Calculated properties

At the r2SCAN meta-GGA level, a single layer of NbOI2-type NbOI2 (ε_biaxial = +1%, optimised from a polar initial guess) (remark: not checked against measurements) shows a unit-cell length along the metal–oxygen chain direction of 3.955 Å, a lattice constant along the halogen-bridged axis of 7.625 Å, a separation of the two outermost atomic planes of 4.56 Å, a dimerization of the metal atoms, long minus short metal–metal separation across the halogen bridges of 1.290 Å, a 2D in-plane polarisation of 162 pC/m and an effective charge per metal atom averaged over the polar displacement of 9.0 e.
At the r2SCAN+rVV10 level, an NbOI2-type monolayer of TaOF2 (relaxed from a polar start) (remark: it has no polar well; another form is lower than the polar one) shows a unit-cell length along the metal–oxygen chain direction of 3.825 Å, a lattice constant along the halogen-bridged axis of 5.864 Å and a dimerization of the metal atoms, long minus short metal–metal separation across the halogen bridges of 0.530 Å.